DFT results

HISS gives an O vacancy near the interface of amorphous Al2O3 on monolayer MoS2 (6.2 Å into the amorphous Al2O3 from interface 1, at a site bonded to 3 Al) (remark: one site in one model; one charge is only metastable; the same calculation in HSE06 missed its lab check) a (+1/0) charge transition level above the VBM of monolayer MoS₂ of 2.80 eV.
r²SCAN+rVV10 predicts that an O vacancy near the interface of an amorphous SiO₂ layer on a MoS₂ monolayer (a-SiO₂ side, 7.3 Å from interface 2, site with 2 Si nearest neighbors) (remark: one site in one model; a metastable level in HSE06; not converged with the cell's size; the same calculation in HSE06 missed its lab check) has a (+2/+1) charge transition level above the VBM of monolayer MoS₂ of 1.05 eV.